Simulation summary

At the HSE06 hybrid DFT level, a (101) film of YNi2Cu4 (about 8 Å thick (on the ordered crystal's own axes), with Ag for the outermost Cu) shows a calculated band gap of 0.00 eV.

According to HSE12s, a (101)-oriented surface of Sr$_2$Pd [I4/mcm] (slab thickness = 5.1 Å) has a calculated band gap of 0.00 eV.

At the rMS-RPBEl level, a (110)-oriented surface of Ge$_2$C [I4$_1$/amd] (slab thickness = 7.4 Å) shows a calculated band gap of 0.00 eV.

According to HSE06 hybrid DFT, K$_2$Se$_5$ [C2/m] has a calculated band gap of 1.55 eV.

According to HSE06 hybrid DFT, the (110) surface of Sc2ZrPd [P4/mmm] (9.3 Å film) has a calculated band gap of 0.00 eV.

According to HSE06 hybrid DFT, a (110)-oriented surface of Ta$_2$VW$_3$ [P4/mmm] (slab thickness = 6.7 Å) has a calculated band gap of 0.00 eV.

At the DFT-LDA level, a (11$\bar{2}$0)-oriented surface of VZrCN [R$\bar{3}$m] (slab thickness = 4.6 Å) shows a calculated band gap of 0.00 eV.

At the HSE06 hybrid DFT level, the (110) surface of Sc2NbZn [P4/mmm] (4.3 Å film) shows a calculated band gap of 0.00 eV.